Computed values

formula	system	functional	C-H distance in the transition state (breaking bond) [Å]	magnitude of the transition state's imaginary frequency (rigid slab) [cm-1]	net Bader charge on the adsorbate in the transition state [e]	zero-point correction to the forward barrier [eV]
elementary step HCHO* → HCO* + H* on Rh(111) precovered with 1.9 cyclopentadienyl groups per nm²	1.57 nm² surface supercell	rev-vdW-DF2	1.39	414	-0.49	-0.13